DFT results

Q: What does DFT-PBEsol give for Se substituting for Cl in Na2HCl (R-3m) (under -0.8% of biaxial strain in the (0001) plane ({111} on the underlying cubic axes), 1 in 7)?
A: The energy of substitution is 3.51 eV.

Q: What does MACE-MPA-0 (machine-learned potential) give for a Pd-on-Co substitution (12-fold site) in Mn₂Co₂₁B₆ (manganese cobalt boride) (Fm-3m, cubic) (on 1 of 21 sublattice sites)?
A: The energy of substitution is 0.54 eV.

Task: estimate the DFT (LDA) result for an O-on-N substitution in rock-salt ZrN (Fm-3m, cubic) (on 1 of 16 sublattice sites) (remark: doubtful: it includes the strain energy of another functional's geometry).
Answer: energy of substitution -1.57 eV

Q: What does DFT-PBE give for an O-on-N substitution in Mg₂SnSiN₄ (I-4, tetragonal) (on 1 of 16 sublattice sites)?
A: The energy of substitution is -1.74 eV.

Q: What does DFT-PBE give for a Se-on-P substitution (next to 2 Al and 2 In) in InGaAlP₃ (indium gallium aluminum phosphide) (Imm2, orthorhombic) (on 1 of 15 sublattice sites)?
A: The energy of substitution is 0.59 eV.

Task: estimate the DFT-PBE result for a Cl-on-S substitution in 2H-ZnS (on 1 of 18 sublattice sites).
Answer: energy of substitution 1.63 eV

Q: What does LAK give for La substituting for Th in ThB6 (Pm-3m) (1 in 4) (remark: doubtful: it includes the strain energy of another functional's geometry)?
A: The energy of substitution is -0.62 eV.

Task: estimate the DFT-PBE result for a N-on-O substitution (site 4 of 4) in MgZn₂O₃ (magnesium zinc oxide) (Pmm2, orthorhombic) (on 1 of 24 sublattice sites).
Answer: energy of substitution 5.24 eV

Q: What does SevenNet-l3i5 (machine-learned potential) give for a Hf-on-Nb substitution (6-fold site) in Nb₃B₂ (niobium boride) (P4/mbm, tetragonal) (on 1 of 18 sublattice sites)?
A: The energy of substitution is -0.01 eV.

Task: estimate the DFT-PBEsol result for an Al-on-Si substitution (site 1 of 3) in 6H-SiC (on 1 of 24 sublattice sites).
Answer: energy of substitution 1.79 eV

Q: What does rSCAN give for a Pd-on-Ni substitution in MoNiSi (molybdenum nickel silicide) (F-43m, cubic) (on 1 of 8 sublattice sites) (remark: doubtful: it includes the strain energy of another functional's geometry)?
A: The energy of substitution is 1.10 eV.

Q: What does DFT-r2SCAN give for a Si-on-Bi substitution (site 2 of 2) in Bi₂RuFeO₆ (bismuth ruthenium iron oxide) (R3, rhombohedral) (on 1 of 6 sublattice sites) (remark: not the ground state; doubtful: it includes the strain energy of another functional's geometry)?
A: The energy of substitution is -1.46 eV.

Task: estimate the SevenNet-0 (machine-learned potential) result for Ga substituting for Al (next to 9 Al and 2 Ru) in RuCuAl12 (Amm2) (1 in 48).
Answer: energy of substitution 0.21 eV

Task: estimate the PET-OMat-S (machine-learned potential) result for a Sn-on-Al substitution in D0c Pt₃Al (on 1 of 8 sublattice sites).
Answer: energy of substitution 1.36 eV

Task: estimate the SCAN result for a C-on-N substitution in w-BN (on 1 of 24 sublattice sites) (remark: doubtful: it includes the strain energy of another functional's geometry).
Answer: energy of substitution 4.81 eV

Task: estimate the DFT-PBEsol result for a Ni-on-Co substitution in HfCo₂ intermetallic (Fd-3m, cubic) (on 1 of 16 sublattice sites).
Answer: energy of substitution -0.13 eV